DFT results

Task: estimate the HISS result for Rb2ZnCl2Br2 [I4/mmm, #139].
Answer: elastic constant C33 32.42 GPa, elastic constant C44 5.04 GPa, Poisson's ratio (Hill average) 0.299, longitudinal speed of sound in a polycrystal 2.854 km/s, transverse speed of sound in a polycrystal 1.528 km/s and elastic Debye temperature 162.9 K

Q: What does DFT (PBEsol) give for SrCaNBr [R3m]?
A: The elastic constant C33 is 99.56 GPa, the elastic constant C44 is 30.16 GPa, the Poisson's ratio (Hill average) is 0.247, the longitudinal speed of sound in a polycrystal is 4.857 km/s, the transverse speed of sound in a polycrystal is 2.813 km/s and the elastic Debye temperature is 332.8 K.

Q: What does DFT (PBEsol) give for Mo3W2Al [P4/mmm]?
A: The elastic constant C33 is 321.5 GPa, the elastic constant C44 is 83.75 GPa, the Drude plasma energy (mean over directions) is 4.417 eV, the Drude plasma energy (in the basal plane) is 4.943 eV, the Drude plasma energy (along c) is 3.110 eV and the resistivity times mean free path, ρλ (mean over directions) is 9.644 10⁻¹⁶ Ω m².

Q: What does DFT (PBEsol) give for SnSi2 [I-4m2, #119]?
A: The elastic constant C33 is 112.8 GPa, the elastic constant C44 is 52.88 GPa, the Poisson's ratio (Hill average) is 0.245, the Vickers hardness (empirical estimate) is 6.526 GPa, the longitudinal speed of sound in a polycrystal is 5.685 km/s and the transverse speed of sound in a polycrystal is 3.302 km/s.